{"compound": "tetragonal rutile SnO₂", "system": "Sb-on-Sn substitution complexed with a missing O atom", "method": "HSE06", "binding energy E_b (Sb_Sn⁺ + V_O²⁺ → (Sb_Sn-V_O)³⁺, isolated defects minus complex) [eV]": -1.02, "binding energy E_b (Sb_Sn⁺ + V_O⁰ → (Sb_Sn-V_O)⁺, isolated defects minus complex) [eV]": 0.64}
{"compound": "chalcopyrite MgGeSb₂", "system": "O-on-Sb substitution", "method": "r²SCAN+rVV10 with HSE06 band edges", "free-to-bound emission linewidth at room temperature (electron capture in charge state 0) [eV]": 0.30}
{"compound": "alpha-CoV2O6", "space_group": "C2/m", "system": "(20-1) surface, ending in O over V", "method": "r²SCAN+U", "position of filled surface states above the valence band edge [eV]": 0.15, "scalar surface stress ½ Tr f (positive if tensile) [N/m]": -0.4}
{"compound": "CuGaTeS", "space_group": "#9", "system": "missing Ga atom", "method": "r²SCAN with HSE06 band edges", "number of unpaired electrons (q = -1)": 2, "number of unpaired electrons (q = -2)": 1, "number of unpaired electrons (q = -3)": 0.00}
{"compound": "(100)-oriented BiMnGeO₅ surface", "space_group": "#15", "system": "top layer O, then O and BiMnGeO, from the bulk band edges", "method": "r²SCAN+U", "IP [eV]": 6.48}
{"compound": "orthorhombic perovskite YCoO₃", "system": "Mg-on-Y substitution", "method": "r²SCAN with HSE06 band edges", "remark": "further charges may be stable", "transition level ε(0/-) measured from the VBM [eV]": 0.32, "transition level ε(0/-) measured down from the CBM [eV]": 2.85}
{"compound": "V₅Ir", "space_group": "#65", "system": "vanadium vacancy diffusion, path: the easiest", "method": "r²SCAN on a learned potential's paths", "migration energy ΔE_m [eV]": 0.81}
{"compound": "sinoite (Si₂N₂O)", "system": "antisite O on the N sublattice complexed with a missing Si atom", "method": "r2SCAN", "remark": "O_N–v_Si(-3) may not be converged; O_N–v_Si can rearrange into a lower defect", "transition level ε(2-/3-) measured from the VBM [eV]": 2.80}
{"compound": "monoclinic HfO₂", "system": "C-on-O substitution complexed with a Ta-on-Hf substitution", "method": "PBE0", "remark": "C_O–Ta_Hf(+7) may not be converged; the host may rearrange around C_O(+6); C_O(+6) may not be converged", "binding energy E_b (C_O⁶⁺ + Ta_Hf⁺ → (C_O-Ta_Hf)⁷⁺, isolated defects minus complex) [eV]": -2.01}
{"compound": "3R-WSe2", "space_group": "R3m", "system": "N on Se's site, site 3a at 0 0 0.25", "method": "r²SCAN+rVV10 with HSE06 band edges", "transition level ε(0/-) measured from the VBM [eV]": 0.17, "transition level ε(0/-) measured down from the CBM [eV]": 1.38}
{"compound": "(110)-oriented rock-salt BaSe surface", "system": "top layer BaSe, then BaSe", "method": "r²SCAN+rVV10", "surface relaxation Δz of the outer Ba atoms (relative to the slab center, outward positive) [Å]": -0.13, "surface relaxation Δz of the outer Se atoms (relative to the slab center, outward positive) [Å]": -0.08}
{"compound": "(112̄2)-oriented Zr₅Si₃N surface", "space_group": "#193", "system": "top layer Si, then 2 Zr", "method": "r2SCAN", "surface energy [J/m2]": 1.89}
{"compound": "Sn₂TeS₃", "space_group": "#12", "system": "Sb-on-Sn substitution, site 4g at 0 0.25 0", "method": "r²SCAN+rVV10 with HSE06 band edges", "emission linewidth at room temperature for hole capture by the -1 charge state [eV]": 0.22}
{"compound": "Ti3GeO8", "space_group": "C222", "system": "Cl on O's site, site 8l at 0.25 0.46 0.75", "method": "HSE06", "remark": "further charges may be stable", "transition level ε(+/0) measured from the VBM [eV]": 3.66, "transition level ε(+/0) measured down from the CBM [eV]": 0.31}
{"compound": "bixbyite In₂O₃", "system": "vanadium-on-In substitution, site 24d at 0.28 0 0.25", "method": "HSE06", "remark": "further charges may be stable", "ZPL position for hole capture by a center of charge +1 [eV]": 1.41, "Franck–Condon shift for hole capture at charge +1 [eV]": 0.96, "average phonon energy ⟨ħω⟩ for hole trapping at a defect of charge +1 [meV]": 67, "lower bound on the Huang–Rhys factor S for hole capture in charge state +1": 14.3, "classical nonradiative hole-trapping barrier (defect charge +1 before capture) [eV]": 0.05}
{"compound": "Zn0.255Cd0.745S", "space_group": "F-43m", "system": "random alloy", "method": "r2SCAN", "enthalpy of mixing [meV per atom]": 11.2, "Ω (regular solution model) [eV per shared site]": 0.118, "mass density [g/cm³]": 4.63, "V/V_Vegard − 1 [%]": -0.3}